Calculated properties

interfacial Zr_Ni in NiSi(101)/Si(111) (1.95×10¹⁴/cm²) was studied in DFT (r2SCAN) (remark: another sort of site lies lower; a lone dopant may differ; an idealized interface; this method failed its lab check), where its energy relative to the main interface site (in place of Si, in the interior of Si) equals 3.19 eV, its energy relative to the main interface site (as an interstitial, in the interior of Si) equals 3.15 eV, its energy relative to the main interface site (in place of Ni, in the second atomic layer of NiSi) equals 0.00 eV, its energy relative to the main interface site (in place of Ni, in the interior of NiSi) equals 2.29 eV and its energy relative to the main interface site (in place of Si, in the interior of NiSi) equals 1.52 eV.
C in place of Ge or Si at the interface of Si on Si0.75Ge0.25(001) (1.66×10¹⁴ per cm²) was studied in DFT (r2SCAN) (remark: the alloy is an ordered stand-in), where its energy relative to the main interface site (in place of Si, in the interior of Si0.75Ge0.25) equals 0.14 eV, its energy relative to the main interface site (in place of Ge, in the interior of Si0.75Ge0.25) equals 0.09 eV, its energy relative to the main interface site (in place of Ge, in the sixth atomic layer of Si0.75Ge0.25) equals 0.10 eV, its energy relative to the main interface site (in place of Si, in the third atomic layer of Si0.75Ge0.25) equals 0.07 eV, its energy relative to the main interface site (in place of Si, in the first atomic layer of Si0.75Ge0.25) equals 0.15 eV and its energy relative to the main interface site (in place of Si, in the first atomic layer of Si) equals 0.03 eV.
Ge in place of In at the interface of TiN(001) on InP(001) (1.43×10¹⁴ per cm²) was studied in hybrid DFT (HSE06) (remark: a nearly equal site gives another shift; an idealized interface; the same calculation in r2SCAN failed its lab check on Si and Ge), where its energy relative to the main interface site (in place of In, in the interior of InP) equals 0.47 eV, its energy relative to the main interface site (in place of In, in the fourth atomic layer of InP) equals 0.04 eV and its energy relative to the main interface site (in place of In, in the second atomic layer of InP) equals 0.00 eV.
As substituting for Si at the type-B CoSi2(111)/Si(111) interface (1.95×10¹⁴/cm²) was studied in DFT (r2SCAN) (remark: the contact is strongly strained; an idealized interface; this method failed its lab check), where its energy relative to the main interface site (in place of Si, in the interior of CoSi2) equals 1.02 eV.
Within DFT (r2SCAN), F as an interstitial at the interface of TiSi(001) on Si(111) (1.95×10¹⁴ per cm²) (remark: another sort of site lies lower; the contact is strongly strained; an idealized interface; this method failed its lab check) is found to have an energy relative to the main interface site (as an interstitial, in the interior of Si) of 0.93 eV, an energy relative to the main interface site (as an interstitial, in the interface) of 0.00 eV, an energy relative to the main interface site (in place of Si, in the first atomic layer of TiSi) of -0.17 eV, an energy relative to the main interface site (as an interstitial, in the interior of TiSi) of 1.16 eV and an energy relative to the main interface site (in place of Si, in the interior of TiSi) of 1.03 eV.
P in place of Si at the interface of TiSi(101) on Si(001) (1.69×10¹⁴ per cm²) was studied in hybrid DFT (HSE06) (remark: an idealized interface; the same calculation in r2SCAN failed its lab check), where its energy relative to the main interface site (in place of Si, in the interior of Si) equals 1.00 eV, its energy relative to the main interface site (in place of Si, in the third atomic layer of Si) equals 0.50 eV, its energy relative to the main interface site (in place of Si, in the first atomic layer of TiSi) equals 0.04 eV, its energy relative to the main interface site (in place of Si, in the second atomic layer of TiSi) equals 0.00 eV and its energy relative to the main interface site (in place of Si, in the interior of TiSi) equals -0.03 eV.
Within hybrid DFT (HSE06), the Al0.25Ga0.75N/GaN(0001) heterojunction with an interfacial F interstitial (2.85×10¹⁴/cm²) is found to have an energy relative to the main interface site (as an interstitial, in the interior of GaN) of 0.16 eV, an energy relative to the main interface site (as an interstitial, in the interface) of 0.00 eV and an energy relative to the main interface site (as an interstitial, in the interior of Al0.25Ga0.75N) of 0.06 eV.
Fe as an interstitial at the interface of SiO2 on Si(001), model with a dimer (1.69×10¹⁴ per cm²) was studied in DFT (r2SCAN) (remark: energies inside the insulator are largely the cost of charging the slab; an idealized interface; this method failed its lab check), where its energy relative to the main interface site (as an interstitial, in the interior of Si) equals -0.09 eV, its energy relative to the main interface site (as an interstitial, in the interface) equals 0.00 eV, its energy relative to the main interface site (in place of O, in the interior of SiO2) equals 1.97 eV and its energy relative to the main interface site (as an interstitial, in the interior of SiO2) equals 2.85 eV.
Within DFT (r2SCAN), Sb substituting for Si at the HfSi2(010)/Si(001) interface (1.69×10¹⁴/cm²) (remark: the contact is strongly strained; an idealized interface; this method failed its lab check) is found to have an energy relative to the main interface site (in place of Si, in the interior of Si) of 0.69 eV, an energy relative to the main interface site (in place of Si, in the seventh atomic layer of Si) of 0.68 eV, an energy relative to the main interface site (in place of Si, in the third atomic layer of Si) of 0.45 eV, an energy relative to the main interface site (in place of Si, in the second atomic layer of Si) of 0.45 eV, an energy relative to the main interface site (in place of Si, in the first atomic layer of Si) of 0.69 eV and an energy relative to the main interface site (in place of Si, in the second atomic layer of HfSi2) of 0.00 eV.
O as an interstitial at the interface of NiSi2(110) on Si(110) (1.59×10¹⁴ per cm²) was studied in hybrid DFT (HSE06) (remark: an idealized interface; the same calculation in r2SCAN failed its lab check), where its energy relative to the main interface site (as an interstitial, in the interior of Si) equals 0.04 eV, its energy relative to the main interface site (as an interstitial, in the interface) equals -0.04 eV and its energy relative to the main interface site (as an interstitial, in the interior of NiSi2) equals 1.55 eV.
Within DFT (r2SCAN), Pd/GaAs junction, Pd(001) on GaAs(001), with S_As at the interface (1.56×10¹⁴/cm²) (remark: an idealized interface; this method failed its lab check on Si and Ge) is found to have an energy relative to the main interface site (in place of As, in the interior of GaAs) of 1.14 eV, an energy relative to the main interface site (in place of As, in the eighth atomic layer of GaAs) of 0.93 eV, an energy relative to the main interface site (in place of As, in the fourth atomic layer of GaAs) of 0.48 eV and an energy relative to the main interface site (in place of As, in the second atomic layer of GaAs) of 0.00 eV.
Within DFT (r2SCAN), Sb in place of Si at the interface of NiSi2(001) on Si(001) (1.69×10¹⁴ per cm²) (remark: an idealized interface; this method failed its lab check) is found to have an energy relative to the main interface site (in place of Si, in the interior of Si) of 0.21 eV, an energy relative to the main interface site (in place of Si, in the seventh atomic layer of Si) of 0.16 eV, an energy relative to the main interface site (in place of Si, in the third atomic layer of Si) of 0.00 eV, an energy relative to the main interface site (in place of Si, in the second atomic layer of Si) of 0.18 eV, an energy relative to the main interface site (in place of Si, in the first atomic layer of Si) of 0.37 eV and an energy relative to the main interface site (in place of Si, in the second atomic layer of NiSi2) of 0.20 eV.